compound, space group, system, theory, remark, result
TiNb₂TaC₃, "R3m, No. 160", -, BLYP, -, density of states within about 0.2 eV of the Fermi level 0.511 states/eV per atom
Cu₂YPS₂, "I4/mmm, No. 139", -, rSCAN, -, density of states within about 0.2 eV of the Fermi level 0.842 states/eV per atom
NiPdGeSi, "Pmc2₁, No. 26", uniaxial strain ∥ [100]: -2.4%, LDA, -, "density of states within about 0.2 eV of the Fermi level 0.261 states/eV per atom; energy relative to the unstrained cell 2.792 meV/atom; uniaxial stress, positive in tension -2.090 GPa"
GdCo3B2, P6/mmm, -1.5% uniaxial strain along [0001], PBEsol, -, "density of states within about 0.2 eV of the Fermi level 0.554 states/eV per atom; spin polarisation near the Fermi level -2.64 %; largest spin moment on one atom 6.781 μB; uniaxial stress, positive in tension -3.528 GPa"
TaGaP, P-62m, +0.5% uniaxial strain along [0001], PBE, -, "density of states within about 0.2 eV of the Fermi level 0.469 states/eV per atom; energy relative to the unstrained cell 0.138 meV/atom; uniaxial stress, positive in tension 0.549 GPa"
TaNbO4, Cmmm, at 3 GPa, PBE, -, density of states within about 0.2 eV of the Fermi level 0.505 states/eV per atom
Fe₂Mn, "Fmmm, No. 69", "+4.5% shear, axes [001] and [100]", PBE, -, density of states within about 0.2 eV of the Fermi level 1.175 states/eV per atom; mean Fermi velocity 2.934 10⁵ m/s; spin polarisation near the Fermi level 49.20 %; largest spin moment on one atom 2.151 μB; energy relative to the unstrained cell 9.931 meV/atom; shear stress 6.235 GPa
Mn2Ni4InGa, R-3m, -1.2% uniaxial strain along [1-100], PBEsol, -, "density of states within about 0.2 eV of the Fermi level 0.657 states/eV per atom; spin polarisation near the Fermi level -28.30 %; largest spin moment on one atom 3.354 μB; energy relative to the unstrained cell 0.624 meV/atom; uniaxial stress, positive in tension -1.397 GPa"
Ti₃HfSi₄, "Pm, No. 6", (001)-plane biaxial strain: -1%, PBE, -, density of states within about 0.2 eV of the Fermi level 0.283 states/eV per atom
PbNbO3, Pm-3m, -, r2SCAN, -, density of states within about 0.2 eV of the Fermi level 0.389 states/eV per atom
SnTaZrSe₆, "P3m1, No. 156", -, r2SCAN+D3(BJ), -, density of states within about 0.2 eV of the Fermi level 0.292 states/eV per atom
WMo3, Pmma, -, PBEsol, -, density of states within about 0.2 eV of the Fermi level 0.581 states/eV per atom
NiPtCo, "Imm2, No. 44", uniaxial strain ∥ [100]: +1.5%, vdW-DF-cx, -, density of states within about 0.2 eV of the Fermi level 0.976 states/eV per atom; mean Fermi velocity 3.148 10⁵ m/s; spin polarisation near the Fermi level -62.31 %; largest spin moment on one atom 1.802 μB
ZnMg₃S₄, "Pm-3m, No. 221", at the lattice parameters of Mg₃ZnSe₄, LDA, doubtful, density of states within about 0.2 eV of the Fermi level 0.026 states/eV per atom
Nb6InGa, Pm-3, -, PBEsol, -, density of states within about 0.2 eV of the Fermi level 1.432 states/eV per atom
Sn₃CdO₄, "Pmm2, No. 25", under 6 GPa, PBE+D3(BJ), doubtful, density of states within about 0.2 eV of the Fermi level 0.116 states/eV per atom
Ag2ZnPbS4, I-42m, -, PBEsol, doubtful, density of states within about 0.2 eV of the Fermi level 0.273 states/eV per atom
AuCuSn8, C222, +2% uniaxial strain along [100], r2SCAN, doubtful, density of states within about 0.2 eV of the Fermi level 0.432 states/eV per atom
ZnMo₃Ta₃Ge, "R3, No. 146", -, PBE, -, density of states within about 0.2 eV of the Fermi level 0.793 states/eV per atom
MoReO₆, -, "free-standing 2D crystal, at the lattice parameters of WMoO₆", LDA, -, density of states within about 0.2 eV of the Fermi level 0.189 states/eV per atom
Ti₂HfN₃, "I4/mmm, No. 139", "(001) biaxial strain, ε∥ = +2.25%, ε⊥ = 0", LDA, -, density of states within about 0.2 eV of the Fermi level 0.412 states/eV per atom
Ti₂SiGe, "P-6m2, No. 187", (0001)-plane biaxial strain: -1.6%, LDA, doubtful, density of states within about 0.2 eV of the Fermi level 0.599 states/eV per atom
Zn₃Ta, "Pm-3m, No. 221", -, LDA, -, density of states within about 0.2 eV of the Fermi level 0.323 states/eV per atom; mean Fermi velocity 5.828 10⁵ m/s
RuSi₂, "Fm-3m, No. 225", -, optB88-vdW, -, density of states within about 0.2 eV of the Fermi level 0.793 states/eV per atom; mean Fermi velocity 5.151 10⁵ m/s
Ga₂Sb₃N₄As, "Imm2, No. 44", at the lattice parameters of Ga₂Al₃N₄As, LDA, doubtful, density of states within about 0.2 eV of the Fermi level 0.312 states/eV per atom
ReCrS₄, "P2/m, No. 10", -, r2SCAN, -, density of states within about 0.2 eV of the Fermi level 0.347 states/eV per atom
Ni₂PtPd₂Fe₅, "P4mm, No. 99", at the lattice parameters of Fe₅Co₂PtNi₂, rSCAN, -, density of states within about 0.2 eV of the Fermi level 0.873 states/eV per atom; spin polarisation near the Fermi level -73.07 %; largest spin moment on one atom 3.175 μB
Ni₂Al₃, "R-3m, No. 166", -, LDA, -, density of states within about 0.2 eV of the Fermi level 0.615 states/eV per atom
AlIn₃N₂Sb₂, "Cmm2, No. 35", -, r2SCAN, -, density of states within about 0.2 eV of the Fermi level 0.246 states/eV per atom
LaCu2, P6/mmm, -, PBEsol, -, density of states within about 0.2 eV of the Fermi level 0.612 states/eV per atom
TaNbS2Se2, P3m1, -, vdW-DF2, -, density of states within about 0.2 eV of the Fermi level 0.880 states/eV per atom
NiPd₂PtSi₄, "Pm, No. 6", uniaxial strain ∥ [010]: +1%, PBE, -, density of states within about 0.2 eV of the Fermi level 0.260 states/eV per atom